Crystal	Space group	Theory	Remark	Result	measured
RhPb2	I4/mcm	GGA-PBEsol	without LO-TO splitting	highest optical phonon frequency at Γ 181 cm-1	-
ordered ZnSe₀.₅Te₀.₅	P3m1, trigonal	GGA-PBEsol	-	computed Eg 0.5 eV	ZnSe0.5Te0.5 (alloy, F-43m): band gap = 2.3 eV